Calculations on the (112̄0) surface plane of CaO₃Zr (space group R3c, No. 161) (5.6 Å film) with HSE06 yield an ionization potential (IP) of 6.61 eV.
Calculations on the (110) surface plane of AuRbSe₃U (space group Cmcm, No. 63) (4.0 Å film) with r²SCAN yield an ionization potential (IP) of 4.40 eV.
Calculations on the (010) surface plane of Cu₂HgSeSiTe₃ (space group Cm, No. 8) (8.5 Å film) with HSEsol (remark: doubtful: the cells may differ in a second way, such as a distortion that only some of them made, so their differences needn't come from the stated change) yield an ionization potential (IP) of 5.81 eV.
With LDA, we obtain for an ultrathin sheet of PtS₂ (space group P6₃mc, No. 186) (2 layers) (remark: doubtful) an ionization potential (IP) of 5.93 eV.
Calculations on the (001) surface of Ag2Se (space group Pnma) (13.8 Å film) with TM yield an ionization potential (IP) of 5.19 eV.
Calculations on the (112̄0) surface plane of Ga₂In₂PSb₃ (space group P3m1, No. 156) (4.3 Å film) with r²SCAN yield an ionization potential (IP) of 5.42 eV.
With r²SCAN, we obtain for the (010) surface plane of BiSb₃Te₆ (space group P2₁/m, No. 11) (8.5 Å film) an ionization potential (IP) of 4.98 eV.
Calculations on the (112̄0) surface plane of Cd₂KNaSb₂ (space group P3̄m1, No. 164) (9.6 Å film) with r²SCAN yield an ionization potential (IP) of 3.90 eV.
Calculations on the (100) surface plane of AgBiCl₆Rb₂ (space group I4/m, No. 87) (7.3 Å film) with HISS yield an ionization potential (IP) of 7.64 eV.
Calculations on the (11-20) surface of Sr3NBi (space group P63/mmc) (7.2 Å film) with HSE06 yield an ionization potential (IP) of 2.48 eV.
With PBEsol, we obtain for the (010) surface plane of GaN₅Sc₄ (space group Immm, No. 71) (8.9 Å film) an ionization potential (IP) of 3.89 eV.
Calculations on the (010) surface plane of Ga₂In₃P₃Sb₂ (space group Cm, No. 8) (6.3 Å film) with r²SCAN yield an ionization potential (IP) of 5.21 eV.
Calculations on the (100) surface plane of stannite CdCu₂GeS₄ (10.9 Å film) with HSE06 yield an ionization potential (IP) of 6.56 eV.
With LDA, we obtain for the (100) surface plane of As₂BaCaCd (space group Cmc2₁, No. 36) (8.8 Å film) an ionization potential (IP) of 4.01 eV.
With r2SCAN+D3(BJ), we obtain for an ultrathin sheet of Pt₂Se₅TeZr (space group Cm, No. 8) (3 layers) (remark: doubtful) an ionization potential (IP) of 5.07 eV.
Calculations on the (101̄1) surface plane of alpha-rhombohedral B (4.0 Å film) with PBEsol yield an ionization potential (IP) of 5.25 eV.
Calculations on an ultrathin sheet of Ca₂I₆Mn (space group P3̄1m, No. 162) (2 layers) with rVV10 yield an ionization potential (IP) of 6.00 eV.
Calculations on the (112̄0) surface plane of ErO₂Rb (space group R3̄m, No. 166) (6.9 Å film) with PBEsol yield an ionization potential (IP) of 2.75 eV.
Calculations on the (100) surface plane of orthorhombic AgInSe₂ (14.6 Å film) with r2SCAN+rVV10 yield an ionization potential (IP) of 5.81 eV.
Calculations on the (001) surface plane of FeNb₂O₆ (space group C2/m, No. 12) (11.9 Å film) with HSE06 yield an ionization potential (IP) of 5.16 eV.
Calculations on a sheet of PtSSe (space group Cm) (2 layers) with rVV10 (remark: doubtful) yield an ionization potential (IP) of 5.31 eV.
Calculations on the (112̄0) surface plane of As₂B₄PSb (space group R3m, No. 160) (6.8 Å film) with LDA yield an ionization potential (IP) of 5.31 eV.
With r²SCAN, we obtain for the (112̄0) surface plane of AsGa₂In₂Sb₃ (space group P3m1, No. 156) (6.6 Å film) an ionization potential (IP) of 5.15 eV.
Calculations on an ultrathin sheet of ScSe₃Si (space group R3̄, No. 148) (4 layers) with r2SCAN+D3(BJ) yield an ionization potential (IP) of 6.38 eV.
With HSEsol, we obtain for the (010) surface plane of F₄LiMn (space group P2₁/c, No. 14) (7.0 Å film) an ionization potential (IP) of 9.30 eV.
Calculations on the (100) surface plane of HfO₂ (space group Pmn2₁, No. 31) (3.4 Å film) with PBEsol yield an ionization potential (IP) of 7.24 eV.
Calculations on the (11-20) surface of Al2C (space group P63/mmc) (9.3 Å film) with HSE06 yield an ionization potential (IP) of 4.34 eV.
Calculations on the (100) surface plane of AlAsIn₂Sb₂ (space group I4̄m2, No. 119) (8.8 Å film) with HSE06 yield an ionization potential (IP) of 5.07 eV.
Calculations on the (100) surface plane of Al₃In₂Sb₅ (space group I4̄m2, No. 119) (8.9 Å film) with HSE06 yield an ionization potential (IP) of 5.09 eV.
With HISS, we obtain for the (10-10) surface of MgCN2 (space group R-3m) (4.7 Å film) an ionization potential (IP) of 4.78 eV.
Calculations on a sheet of InGaSSe (space group P3m1) (2 layers) with rVV10 (remark: doubtful) yield an ionization potential (IP) of 5.99 eV.
With HSE06, we obtain for the (100) surface plane of BaO₂Zn (space group Pna2₁, No. 33) (6.3 Å film) an ionization potential (IP) of 4.02 eV.